{"compound": "CaRhP", "space_group": "Pnma", "method": "r2SCAN+rVV10", "density of states at the Fermi energy [per eV per atom]": 0.442}
{"compound": "Bi2OS2", "space_group": "P4/nmm", "method": "r2SCAN+rVV10", "enthalpy of formation [eV atom⁻¹]": -0.79}
{"compound": "Cs2KMoBr6 (cesium potassium molybdenum bromide)", "space_group": "Fm-3m", "method": "r2SCAN+U+rVV10", "net magnetic moment μ [μB/atom]": 0.00}
{"compound": "BaYCd4", "space_group": "P6/mmm", "method": "isotropic Eliashberg theory in r2SCAN", "isotropic Eliashberg T_c (r2SCAN) [K]": 0.6}
{"compound": "L12 LaPd3", "space_group": "Pm-3m", "method": "phonons alone in r2SCAN, at 300 K", "conduction-electron mean free path at 300 K calculated with r2SCAN plus any correction for spin-orbit interaction [nm]": 24.8, "ρ_ph(300 K) from r2SCAN with any SOC correction [uOhm cm]": 7.88}
{"compound": "Nb2CP", "space_group": "P63/mmc", "system": "(10-10) surface", "method": "r2SCAN meta-GGA", "surface energy [J m⁻²]": 1.91}
{"compound": "zinc-blende ZnTe", "method": "DD-r2SCANH with spin-orbit coupling", "difference between the lowest direct and fundamental band gaps (E_dir − E_g) in DD-r2SCANH [eV]": 0.00}
{"compound": "In2Sb2C4N2H16Se7", "space_group": "C2/c", "method": "r2SCAN+rVV10", "net magnetic moment μ [μB/atom]": 0.00}